Calculated properties

Compound, Symmetry, System, Functional, Remark, Result
reaction SbFBr(g) + e⁻ → SbF⁺(g) + Br⁻(g) + e⁻, -, -, ωB97M-V//ωB97X-D3(BJ), not checked against measurements, thermochemical reaction threshold ΔE(0 K) 8.06 eV
osmium, No. 194, "free-standing 4.1 nm thick (0001) film, 19 atomic layers, 300 K, current along [11-20]", RPBE on rescaled r2SCAN geometries, not checked against measurements; a lower magnetic state may have been missed, ballistic conductance per unit width 64.1 G₀/nm; Sharvin conductance per unit area 1.20 ×10¹⁵ S/m²; ratio of ballistic conductance per cross-sectional area to that of the bulk 1.03; electrical conductivity normalized to the bulk value for the same constant relaxation time 0.967
gaseous MoCl2(OMe), -, name: dichloro(methoxo)molybdenum, ωB97M-V without VV10//ωB97X-D3(BJ), -, μ_tot 3.05 D
gaseous MoHCl2⁻, -, "quintet, anion of: dichlorohydridomolybdenum", ωB97X-D3(BJ), -, zero-point energy correction 0.182 eV
silicon, -, "defect pair of a vacancy and fluorine at an interstitial site, charge 0, spin 1/2, about Cs symmetry, nucleus: Si with 4 Si at 2.34 to 2.37 Å, 6.06 Å from the atom with the most spin, mean of 2 alike", DD-PBE0 on HSE06 geometries, the isotropic part lacks core polarization, Fermi-contact hyperfine coupling a for silicon-29 -13.3 MHz; anisotropic ²⁹Si hyperfine constant b (A∥ = a + 2b) -2.32 MHz
bare TiN(100), -, "ordered monolayer of the amine C12H27N (R-NH2 → RNH2*, R = dodecyl), 4.48 molecules per nm², 2 per cell", BEEF-vdW on rev-vdW-DF2 geometries, this kind of calculation missed its lab check; such changes were mostly too negative, ΔWF upon coating -1.23 eV
an extra F atom in amorphous Ti37Al27C36, -, mean over cells, r2SCAN on a learned potential's geometries, "a learned potential made the glass; too high, as those sites weren't relaxed in DFT", median energy of its other sites above the most stable 1.56 eV
Mo/C/Mo sandwich with bcc (110) leads and an C coverage of 7.1 atoms/nm², -, "listed from the bottom up, close-packed rows parallel", RPBE, the same calculation in r2SCAN missed its lab check; an idealized interface, W_sep (weakest cleavage plane) 4.55 J/m2
unsupported (0001) nanosheet of 6 cation layers taken from the wurtzite polymorph of AlN (P6_3mc), -, "2×2 cell, with 4 × (OH⁻ added on the positive face and H⁺ added on the negative face) per 33 Å² cell", r2SCAN+rVV10, not checked against measurements, average bond length in cation layer 1 from the positive polar surface 2.015 Å; average bond length in cation layer 2 from the positive polar surface 1.856 Å; average bond length in cation layer 3 from the positive polar surface 1.894 Å; average bond length in cation layer 4 from the positive polar surface 1.893 Å; average bond length in cation layer 5 from the positive polar surface 1.894 Å; average bond length in cation layer 6 from the positive polar surface 1.880 Å
3R-MoS2, R3m, interstitial B, HSE06, -, "shortest B–S bond length, q = +1 1.86 Å; shortest B–S bond length, q = 0 1.68 Å; shortest B–S bond length, q = -1 1.71 Å"
gas-phase dissociative ionization e⁻ + InMe2(acac) → InMe(acac) + CH3⁺ + 2 e⁻, -, acac: acetylacetonato, r2SCAN-D4//ωB97X-D3(BJ), not checked against measurements, thermochemical reaction threshold ΔE(0 K) 12.68 eV
amorphous In-Ga-Zn oxide (In:Ga:Zn = 1:2:1), -, H on metal at interstitial H (charge -1), HSE06 on r2SCAN geometries, "such values missed their lab check, which had only other elements; a learned potential made the glass; most sites include a lasting rearrangement of the glass; most sites probably have a lower form", mean magnitude of the ²H quadrupolar coupling constant C_Q over 15 sites 0.060 MHz; minimum magnitude of the ²H quadrupolar coupling constant C_Q over 15 sites 0.032 MHz; ²H C_Q magnitude (max. of 15 sites) 0.081 MHz; variability (1 SD) in the magnitude of the ²H QCC (C_Q) across 15 sites 0.014 MHz; size of the quadrupole coupling C_Q of ²H (mean over the 6 sites where it's bonded to 1 Ga and 1 Zn) 0.064 MHz; size of the quadrupole coupling C_Q of ²H (mean over the 4 sites where it's bonded to 1 In and 1 Zn) 0.055 MHz
"near-interfacial V_O in an amorphous HfO₂/InGa₃Zn₂O₈ bilayer, both layers amorphous", -, "0.9 Å into the amorphous HfO2 from interface 2, at a site bonded to 2 Hf + 1 Zn, Fermi level at the VBM of amorphous InGa3Zn2O8, against O2 molecules", r2SCAN, one site in one model; not checked against measurements, "ΔEf, charge state +1 2.87 eV"
θ-tantalum nitride, -, substitutional aluminum on the tantalum site, RPBE, not checked against measurements, "defect relaxation volume -1.7 Å3; rate of change of formation energy with (001) in-plane biaxial tensile strain 70 meV/%; ∂E_form/∂ε for [100] uniaxial loading with free lateral relaxation, tensile strain positive 25 meV/%"
gas-phase reaction ZnMe(iPr) → ZnMe + iPr, -, -, r2SCAN-D4//PBE0-D3(BJ), the same calculation in ωB97M-V missed its lab check, BDE_298 235.6 kJ mol⁻¹
hydroxylated monoclinic ZrO₂ (1̄11) surface with a bridging OH density of 4.5 nm⁻², -, "reaction MoCl5 → MoCl4* + Cl* at a full inhibitor layer of acetic acid (bound by AcOH + OH* → C2H3O2* + H2O; 4.5 per nm²), less one molecule per cell,, 1.33 nm² cell", r2SCAN+rVV10, an unconfirmed saddle, r‡(Mo–O) for the reacting atoms 2.97 Å; r‡(Cl–Zr) for the reacting atoms 3.50 Å; r‡(Mo–Cl) for the reacting atoms 2.38 Å
amorphous In-Ga oxide (In:Ga = 3:1), -, "In atom (bonded to 5 O at 2.06 to 2.21 Å), defect-free, quenched sample 1", HSE06 on r2SCAN geometries, "such values missed their lab check, which had only other elements; a learned potential made the glass", ¹¹⁵In nuclear quadrupole coupling constant (C_Q) -235 MHz
zirconium diboride, No. 191, diffusion of interstitial tungsten, HSE06 on r2SCAN geometries, not checked against measurements; a lower path may be missing; a hybrid on so coarse a k-mesh is unreliable in a metal, Em in the (001) plane 2.31 eV
reaction Ru(cymene)(tmm)(g) + 28/3 HCHO(g) → Ru(s) + 7 C2H2(g) + 28/3 CO(g) + 37/3 H2(g), -, "cymene: p-cymene, tmm: trimethylenemethane", r2SCAN+rVV10//rev-vdW-DF2, "this method missed its lab check, putting depositions too far uphill", E_elec(products) − E_elec(reactants) 22.59 eV; ΔG at 200 °C with each gas at 1 bar 7.47 eV; ΔG at 300 °C with each gas at 1 bar 4.91 eV; ΔG at 400 °C with each gas at 1 bar 2.33 eV
supported Cu_3 cluster on bare RuO₂(110), -, lowest flat-lying form, PBEsol, the slab's magnetism may be an artefact, "shortest Cu-Cu distance in the cluster 2.33 Å; min. distance to a surface oxygen atom 1.89 Å; sum of the Bader charges of the cluster atoms 1.09 e; Σm_Hirshfeld over the cluster atoms (spin only) 0.0 μ_B; cluster–support adhesion energy, E_adh (gas-phase cluster fixed in the adsorbed geometry as reference, positive for binding) 5.57 eV"
"methylated a-SiO₂ slab modeling SiOCH, bearing 2.8 Si-CH₃ groups and 1.4 OH groups per nm²", -, "reaction O-H* + CoCp(CO)2 → O-Co(CO)2* + CpH (CoCp(CO)2 = dicarbonyl(cyclopentadienyl)cobalt), 1.45 nm² cell", HSE06-D3(BJ)//r2SCAN+rVV10, not checked against measurements; a structure isn't fully relaxed; one patch of a glass that a learned potential made; the slab may have a lower form, E(separated products) − E(separated reactants) 1.38 eV; by-product desorption energy 0.71 eV
the gas-phase dissociative ionization e⁻ + WF4(OH) → WF4 + OH⁺ + 2 e⁻, -, -, ωB97M-V//ωB97X-D3(BJ), not checked against measurements, thermochemical reaction threshold ΔE(0 K) 16.87 eV
gaseous IrH(CO)4, -, -, PBE0-D3(BJ), -, "magnitude of the electric dipole moment, μ 0.58 D; highest occupied molecular orbital (HOMO) level -7.63 eV; calculated H-L gap 6.43 eV; zero-point energy 108.6 kJ mol⁻¹; S⦵ at 298 K 412 J/(mol K)"
iridium, No. 225, in hydrostatic tension, r2SCAN, -, triaxial modulus 3B (three times the bulk modulus) 1137 GPa